Computed values

[r²SCAN] underdense amorphous InGaZnO4 of density 5.53 g/cm³, O atom (bonded to 2 Ga and 1 Zn; 2.95 Å from the defect) at interstitial H (charge -1; as H on metal; nearest metals Ga at 1.6 Å, Zn at 2.0 Å, Ga at 2.6 Å, Zn at 3.1 Å and In at 3.2 Å) (remark: such values missed their lab check; a learned potential made the glass; usually not the lowest form at this charge; the sign means little, as η is near 1): ¹⁷O quadrupolar coupling constant C_Q = 4.33 MHz, electric field gradient asymmetry parameter = 0.95